First-principles data

| Crystal | Symmetry | Case | Theory | Remark | Result |
|---|---|---|---|---|---|
| amorphous multicomponent oxide with In, Ga and Zn cations in a mole ratio of 1:4:1 | - | Zn atom (bonded to 4 O; 3.70 Å from the defect) at an O vacancy holding two H (charge 0; as two H on metals; the missing O was bonded to 1 In, 1 Ga and 1 Zn; nearest metals Zn at 2.1 Å, Ga at 2.2 Å, In at 2.6 Å, Ga at 2.8 Å and Zn at 3.1 Å) | HSE06 on r²SCAN geometries | such values missed their lab check; a learned potential made the glass | zinc-67 quadrupolar coupling C_Q 25.0 MHz |
| reaction MoCp(CO)* → Mo(CO)* + (Cp)* on Mo(111) | - | - | harmonic transition-state theory on r²SCAN+rVV10//rev-vdW-DF2 | the same calculation in rev-vdW-DF2 missed its lab check on barriers; an adsorbate's ring lies on the surface, and has nearly left its metal | log10 of the forward rate constant in s⁻¹ at 200 °C 5.6; log10 of the forward rate constant in s⁻¹ at 300 °C 6.9; log10 of the forward rate constant in s⁻¹ at 400 °C 7.7 |
| (2×2)-O/Ru(0001) (0.25 ML, hcp hollow) | - | F atom (bonded to C, and to Ru of the surface) of intact adsorbed CH3F, surface coverage 0.99 nm⁻² | r²SCAN ΔSCF on r²SCAN+rVV10 geometries | its lab check passed, but had no case like this | BE(F 1s) relative to the Fermi edge with single-line experimental calibration 686.54 eV |
| amorphous InGaZnO4 with 6.9 OH per nm² | - | band of the twist of CH2 bonded to C and N (mixed with the rock of CH3 bonded to C; the lower in wavenumber of 2 such; one mode per cell) at the reacting site before the step O-SiH2(NEt2)* + H2O → O-SiH2(OH)* + HNEt2 (earlier: SiH2(NEt2)2 binds at O-H and loses NEt2 as HNEt2), 1.2 nm² cell | rev-vdW-DF2 | such values missed their lab check in r2SCAN+rVV10; one small patch, and a learned potential made the glass | harmonic normal-mode frequency 1277 cm^-1 |
| sinoite (Si2N2O) | - | Co_Si center, spin-polarized, total moment 6 μB at charge state +1 and 5 μB at charge state 0 | DFT-HSE06 | from an extrapolated curve; such barriers missed their lab check, and real ones can be far lower | Marcus-theory energy barrier to hole capture, initial charge 0 0.11 eV |
| Dy2O3 | Ia-3 | Se on O's site | DFT-HSE06 | a further charge may be stable | lowest stable charge state q -1 e |
| H interstitial defect near the Al2O3–In0.5Ga0.5As(110) interface | - | 8.0 Å into the In0.5Ga0.5As from interface 2, the lower (110) face of In0.5Ga0.5As against Al2O3, bonded to 1 As at charge +1, bonded to 1 Ga at charge -1 | DFT-HSE06 | one site in one model; one charge is only metastable; its depth differs with its charge; this method missed its lab check; includes rebonding | ΔQ (+1/-1) 11.5 amu^½ Å |
| reaction Si2H6* → 2 SiH3* on Co/Si-terminated CoSi(100) precovered with 1.9 (Cp) per nm² | - | lateral cell area: 1.56 nm² | harmonic transition-state theory on rev-vdW-DF2 | this method missed its lab check on clean surfaces' barriers; it may split as it lands | log10 of the forward rate constant in s⁻¹ at 200 °C 6.8; log10 of the forward rate constant in s⁻¹ at 300 °C 7.8; log10 of the forward rate constant in s⁻¹ at 400 °C 8.5 |
| reaction of surface-bound NH2 with one oxygen adatom to yield NH and OH, both adsorbed, on the Si-terminated (210) face of HfSi (b axis shortest, a axis longest) | - | - | harmonic transition-state theory on optB88-vdW//rev-vdW-DF2 | the same calculation in rev-vdW-DF2 missed its lab check on barriers | base-10 logarithm of the per-site forward rate constant in s⁻¹ at 200 °C and unit coverages -0.4; base-10 logarithm of the per-site forward rate constant in s⁻¹ at 300 °C and unit coverages 1.9; base-10 logarithm of the per-site forward rate constant in s⁻¹ at 400 °C and unit coverages 3.5; log10 of the backward rate constant in site⁻¹ s⁻¹ at 300 °C and unit coverages 2.3 |
| Si–O bond cleavage in Si(OSiH3)(OH)2-OSiH3 (a cluster model of SiO2) by HF2⁻ in aqueous solution | - | no extra explicit H2O, [etchant] = 1 M, associative mechanism | ωB97M-V/C-PCM//B3LYP-D4 | this method missed its lab check; with so few waters the barrier may be far off | Δ‡G at 25 °C (greatest increase from the reactants or any preceding local minimum) 38.0 kJ/mol; log10 of the per-bond transition state theory rate in s⁻¹ at 25 °C in 1 M etchant 6.1 |
| β-Si3N4 | - | Mg_Si–H_i complex, spin-polarized, total moment 1 μB at charge state -2 and 0 μB at charge state -3 | HISS | one charge is never the lowest (negative U); it has rearranged away from the named sites; the pair isn't bound at some charges; this method missed its lab check | (2-/3-) level relative to the valence band maximum 4.20 eV; (2-/3-) level's depth below the conduction band minimum 2.43 eV |
| N-decorated O vacancy near the interface of amorphous HfO2 on amorphous In3GaZn2O8 | - | 6.4 Å from interface 1 on the amorphous In3GaZn2O8 side | DFT-HSE06 | one site in one model; a lower structure may be missing; the defect moves or rebonds away from this site; includes a wider rearrangement of the stack; its depth differs with its charge; not checked against measurements | reaction energy of passivation with N2 as the atomic reservoir, E_F at midgap of amorphous In3GaZn2O8 (negative if exothermic) 2.85 eV; ΔE_pass for NH3 → passivated defect + 3/2 H2, E_F at midgap of a-In3GaZn2O8 (negative = exothermic) 3.96 eV |
| rearranged fluorinated (10-10)-oriented wurtzite ZnO surface with F, after adsorption of 3.0 × 10¹⁴ HF molecules/cm² | - | reaction HF(g) → HF(surface, split or whole), A = 1.34 nm² per surface cell | HSE06//r²SCAN+rVV10 | not checked against measurements; a rebuilt layer, which a real surface needn't reach | average ΔE of reaction over the coverage range from zero to the present coverage -0.42 eV; mean energy of reaction for raising the coverage from 1.5 per nm² to this value -0.29 eV |
| amorphous In-Ga-Zn oxide (In:Ga:Zn = 3:1:1) | - | O atom (bonded to 3 In and 1 Zn; 2.58 Å from the defect) at an O vacancy (charge +2; the missing O was bonded to 2 In, 1 Ga and 1 Zn; nearest metals Zn at 2.3 Å, In at 2.5 Å, In at 2.7 Å, Ga at 2.9 Å and In at 3.1 Å) | HSE06 on r²SCAN geometries | such values missed their lab check; a learned potential made the glass | C_Q(¹⁷O) 3.64 MHz |
| interstitial H in amorphous In-Ga-Sn-Zn oxide (In:Ga:Sn:Zn = 2:1:1:2) | - | 145-atom sample no. 3 | DFT-HSE06 | a learned potential made the glass; the activation energy is too high, to judge by measurements on In-Ga-Zn oxides | E_m (long-range, from the deepest site), q = +1 1.08 eV |
| gaseous ZrCl2(OH) | - | name: dichloro(hydroxo)zirconium | binary-encounter-Bethe (BEB) theory on G0W0 levels//ωB97X-D3(BJ) | not checked against measurements | maximum total electron-impact ionization cross section 13.7 Å²; electron ionization (EI) cross-section peak energy 71 eV |
| gas-phase abstraction Cu(P(CH3)3)(acac) + O → Cu(CH3C(O)CHC(CH2)O)(P(CH3)3) + OH | - | acac: acetylacetonate | ωB97X-D3(BJ) | - | Hirshfeld charge q(Cu) in the first product 0.28 e; r(O–H) for the bond formed in the second product 0.98 angstrom; O-H Mayer BO (bond formed, product 2) 0.99; net charge on O in the second product from Hirshfeld population analysis -0.17 e |
| Σ99 (771)[1-10] symmetric tilt grain boundary in rock-salt MgO | - | - | DFT-PBEsol | not checked against measurements; a lower structure may exist; the work of separation may be too high; may not be converged; may depend on the cell's size | work of separation 2.14 J/m^2 |
| clean (110)-oriented GaAs surface | - | reaction PH3(g) → PH2* + H* (dissociative adsorption; PH2 goes to the Ga atom and H to the N atom) at two bonded surface atoms (bare Ga and bare N), lateral cell area of 1.35 nm² | r²SCAN+rVV10 | - | transition-state interatomic distance of the P–Ga bond made in the reaction 2.40 angstrom; transition-state interatomic distance of the H–N bond made in the reaction 1.54 angstrom; R(P-H) in the transition-state geometry, bond broken 1.59 angstrom; lower bound on the imaginary frequency of the transition state 1207 cm^-1 |
| O vacancy near the amorphous HfO2/amorphous SiO2 interface (model 2) | - | 1.2 Å into the amorphous SiO2 from interface 1, total charge 0, reaction: Si-Si + H2 → Si-H + H-Si | r²SCAN+rVV10 | one path at one site in one model; an end point may not be fully relaxed; may include a change elsewhere in the stack; the products have a lower arrangement; not checked against measurements | reverse energy barrier 1.95 eV; reaction energy, ΔE 0.47 eV |
| cleavage by two HF of the Si–O bond of Si(NH2)(OH)2–OSiH3, a silicon oxynitride cluster, in aqueous medium | - | 3 additional explicit water molecules, 1 M preassociated etchant, associative pathway | ωB97M-V/SMD//B3LYP-D4 | this method missed its lab check | electronic energy change on forming the reactant complex from the isolated reactants -76.7 kJ/mol; TS1 electronic energy relative to infinitely separated reactants (Si-F bond forming, 2 H transfers) -62.2 kJ/mol; electronic energy of formation of the first intermediate (adduct) from the isolated reactants -125.1 kJ/mol; electronic energy of the second transition state relative to the separated reactants (Si-F forms and 3 H transfers) -75.0 kJ/mol; electronic energy of the second reaction intermediate (adduct) measured from the reactants at infinite separation -136.6 kJ/mol; ΔE_elec of the third TS (3 H transfers) relative to the isolated reactants -101.3 kJ/mol |
| amorphous In-Ga oxide (In:Ga = 1:5) | - | O atom (neighbours Ga at 1.91 Å (which has 5 O), Ga at 2.02 Å (5 O), In at 2.05 Å (6 O), In at 2.23 Å (6 O)), defect-free, quenched sample 3, 1 eV broadening, energy scale calibrated to ZnO's measured peak | LAK with a full core hole on r²SCAN geometries | not checked against measurements; a learned potential made the glass | oxygen K-edge photoabsorption cross section at peak 1 of 3 1.00 Mb; σ_peak (O K-edge, 2nd of 3 peaks) 0.70 Mb; O K-edge XANES intensity at the top of peak 3 of 3 (as a cross section) 0.84 Mb |
| HfZrO4 | Pc | C on O's site next to Sc on Hf's site, polar orthorhombic phase, Hf and Zr in alternate (001) planes, charge 0, spin 1/2, on the O site with 2 Hf and 1 Zr at a mean 2.11 Å, about C1 symmetry, nucleus: Zr with 6 O at 2.04 to 2.34 Å and 1 C at 2.36 Å, 2.36 Å from the atom with the most spin | DD-PBE0 on HSE06 geometries | this charge is never the stable one; the isotropic part is numerically unsure by about 3 MHz; the isotropic part lacks core polarization | isotropic component of the ⁹¹Zr hyperfine tensor -79.6 MHz |
| fluorinated monoclinic HfO2(-111), with 18.3 F per nm² | - | surface F atom (bonded to Hf; 0.5 Å below the adsorbate-free surface's top heavy atom) beside intact adsorbed NH3, coverage 0.76 per nm² | HSE06 ΔSCF on r²SCAN+rVV10 geometries | its lab check passed, but had no case like this; the surface is metastable, as it has a lower form; a bond of the surface opens | E_B(F 1s) (adsorbate-free surface E_vac = 0, calibrated to one experimental line) 691.20 eV |
| WS2 in the monolayer limit | - | one impact of a neutral 5 eV H atom, θ = 0°, impact parameters 0.49 Å to the topmost S and 1.42 Å to W 1.6 Å below the top, T = 0 K, depth z positive into the slab from the highest host atom, z < 0 above it | r²SCAN molecular dynamics | one trajectory, not a mean | projectile depth d(t = 0.3 fs) -2.96 angstrom; projectile depth d(t = 2.3 fs) -2.33 angstrom; projectile depth d(t = 4.3 fs) -1.70 angstrom; projectile depth d(t = 6.4 fs) -1.07 angstrom; projectile depth d(t = 7.8 fs) -0.78 angstrom; projectile depth d(t = 9.2 fs) -0.82 angstrom |
| interstitial Li near the a-Al2O3/a-InGaZn4O7 interface | - | 1.3 Å into the amorphous Al2O3 from interface 1, bonded to 4 O at charge +1, Fermi level at the VBM of amorphous InGaZn4O7, against bcc Li | DFT-HSE06 | one site in one model; a hybrid's energy for a metal is a doubtful reference; not checked against measurements | formation energy of the defect with charge q = +1 -4.47 eV |
| amorphous In-Ga-Zn oxide (In:Ga:Zn = 3:2:1) | - | O atom (neighbours Ga at 1.84 Å (which has 4 O), In at 2.11 Å (6 O), In at 2.14 Å (5 O); 2.73 Å from the defect) at an O vacancy (charge 0; the missing O was bonded to 1 In and 2 Ga; nearest metals In at 1.7 Å, Ga at 1.8 Å, Ga at 2.6 Å, Ga at 3.1 Å and In at 3.8 Å) | LAK on r²SCAN geometries | such values missed their lab check; a learned potential made the glass; the sign means little, as η is near 1 | C_Q(¹⁷O) -3.40 MHz; asymmetry parameter of the nuclear quadrupole interaction 0.94 |
| one Cl atom on free-standing monolayer 1H-WSe2 with two Se vacancies, one in each face and as close as they can be | - | permeation TS | r²SCAN+rVV10 | bonds of the sheet break open | net spin magnetic moment μ_s 1 Bohr magnetons; largest antiparallel local magnetic moment (magnitude, within the PAW sphere) 0.21 Bohr magnetons; maximum atomic magnetic moment, absolute value integrated over the PAW sphere 0.23 Bohr magnetons |
| (100) surface of β-ZrF4 with one ZrF4 unit added | - | reaction Zr* + 4 F* + 2 NH3(g) → ZrF2(NH2)2(g) + 2 HF(g) at the added Zr atom (originally bonded to 6 F), A = 1.54 nm² per surface cell | RPBE//r²SCAN+rVV10 | r2SCAN+rVV10 missed its lab check on which materials etch | total reaction energy per atom removed 2.34 eV |
| wurtzite-type ZnO containing Ga at 12.5% of cation sites and charge-balancing cation vacancies at 6.25% of cation sites | - | stress-free, single Zn39Ga6O48 special quasirandom structure, collective polarization reversal through the hexagonal-BN-like intermediate | DFT (LDA) | - | ½ΔP on switching, c-axis component 82.9 μC cm⁻² |
| (CH3)3CNH2 adsorbed on the MeCp-precovered Ir(111) surface (1.9 MeCp/nm²) | - | lateral cell area: 1.61 nm² | RPBE//rev-vdW-DF2 | the same calculation in rev-vdW-DF2 missed its lab check on clean surfaces | adsorption energy E_ads (negative = bound) 0.13 eV |
| bare GaAs(110) | - | Cl atom (bonded to Ga of the surface) of reacted SiHCl3 (split into Cl2HSi (on As) and Cl (on Ga)), coverage 0.74 per nm² | r²SCAN ΔSCF on r²SCAN+rVV10 geometries | its lab check passed, but had no case like this; other products may be lower | E_B(Cl 2p3/2) (adsorbate-free surface E_vac = 0, calibrated to one experimental line) 202.87 eV |